DFT results

WSiC₂ (112̄0) (P3m1), 7.7 Å thick film
functional: PBEsol
mean nearest-neighbour (NN) spacing: 1.891 Å
separation of the film's two opposite outermost atomic planes: 6.370 Å
shortest nearest-neighbor distance: 1.811 Å

hcp Ag (P63/mmc), (0001) surface, 11.8 Å film
functional: r2SCAN
mean nearest-neighbour (NN) spacing: 2.900 Å
separation of the film's two opposite outermost atomic planes: 9.466 Å
shortest nearest-neighbor distance: 2.897 Å

MnP-type NiGe (001), 5.7 Å thick film
functional: PBEsol
mean nearest-neighbour (NN) spacing: 2.318 Å
separation of the film's two opposite outermost atomic planes: 4.420 Å
shortest nearest-neighbor distance: 2.303 Å

orthorhombic InS (Pnnm), (001) surface, 5.9 Å film
functional: PBEsol
mean nearest-neighbour (NN) spacing: 2.429 Å
separation of the film's two opposite outermost atomic planes: 4.126 Å
shortest nearest-neighbor distance: 2.355 Å